Simulation summary

We ran scalar-relativistic LDA on a pair of neutral Si and Ru atoms in vacuum (lowest-lying state found, central collision (b = 0), energy in the centre-of-mass frame) (remark: not checked against measurements) and found that its apsis of the collision at 1000 eV is 0.523 Å and its apsis of the collision at 3000 eV is 0.3543 Å.